Simulation summary

[r²SCAN ΔSCF on HSE06 geometries] Si4O5N2-on-silicon system with (001) substrate orientation, Si atom (bonded to 4 Si at 2.31 to 2.35 Å; 2.8 Å from the defect's centre; 5.1 Å into the Si from the interface) at interstitial H (charge +1; 5.4 Å into the Si from the interface) in a stack (remark: atoms' shifts narrowly missed their lab check; one small model of the interface; the frozen core made Si's shifts 12% too large in test molecules): BE(Si 2p) − mean BE(Si 2p inside defect-free Si) = 0.27 eV
[PBEsol ΔSCF on HSE06 geometries] SiO2-on-silicon system with (111) substrate orientation, Si atom (bonded to 3 O at 1.62 to 1.64 Å and 1 Si at 2.45 Å; 1.3 Å from the defect's centre; 6.1 Å into the amorphous SiO2 from the other interface) at an O vacancy (charge 0; 5.6 Å into the amorphous SiO2 from the interface) in a stack (remark: atoms' shifts narrowly missed their lab check; one small model of the interface; the frozen core made Si's shifts 12% too large in test molecules; includes this model's interface dipole): BE(Si 2p) − mean BE(Si 2p inside defect-free Si) = 2.78 eV, Si 2p initial-state shift with respect to the average binding energy in the interior of the silicon without the defect = 0.91 eV, core-hole relaxation contribution to the Si 2p photoelectron binding-energy shift, with zero at the mean line inside the defect-free silicon = 1.87 eV
[PBEsol ΔSCF on HSE06 geometries] SiO2-covered Si3N4, Si atom (bonded to 3 O at 1.63 to 1.65 Å and 1 Si at 2.43 Å; 1.4 Å from the defect's centre; 4.5 Å into the amorphous SiO2 from the interface) at an O vacancy (charge 0; 5.2 Å into the amorphous SiO2 from the interface) in a stack (remark: atoms' shifts narrowly missed their lab check; one small model of the interface; the frozen core made Si's shifts 12% too large in test molecules): Si 2p core-level shift relative to the same atom in the defect-free structure = -0.57 eV, Si 2p initial-state shift referenced to the same atom without the defect = -0.12 eV, ΔE_B^final(Si 2p), screening term only, vs. the same atom without the defect = -0.45 eV
[HSE06 ΔSCF on r²SCAN geometries] 4H-SiC (P63mc), Ga on Si's site next to a vacancy of C, 4H polytype, charge +1, on the C site with 4 Si at 1.89 Å and the Si site with 4 C at 1.89 to 1.90 Å, atom: Si with 3 C at 1.86 Å, 2.0 Å from the defect (remark: such values missed their lab check; the frozen core may make Si's shifts 10 to 20% too large): Si 2p BE shift referenced to the same crystallographic site in the pristine host = 0.65 eV, Si 2p core-level shift with respect to the site-averaged pristine bulk value = 0.67 eV
[r²SCAN ΔSCF on HSE06 geometries] HfO2/SiO2 bilayer on (001) silicon, Si atom (bonded to 1 O at 1.61 Å and 3 Si at 2.32 to 2.33 Å; bonded to the added O; 5.6 Å into the Si from the Si/SiO2 interface at the channel's upper face) at interstitial O (charge 0; 6.5 Å into the Si from the Si/SiO2 interface at the channel's upper face) in a stack (remark: atoms' shifts narrowly missed their lab check; one small model of the interface; the frozen core made Si's shifts 12% too large in test molecules): BE(Si 2p) − mean BE(Si 2p inside defect-free Si) = 0.57 eV
[r²SCAN ΔSCF on HSE06 geometries] SiO2/4H-SiC(11-20) interface, Si atom (bonded to 3 O at 1.61 to 1.63 Å and 1 Si at 2.35 Å; 1.3 Å from the defect's centre; 4.8 Å into the amorphous SiO2 from the interface) at an O vacancy (charge 0; 4.4 Å into the amorphous SiO2 from the interface) in a stack (remark: atoms' shifts narrowly missed their lab check; one small model of the interface; the frozen core made Si's shifts 12% too large in test molecules): Si 2p core-level shift relative to the same atom in the defect-free structure = -0.52 eV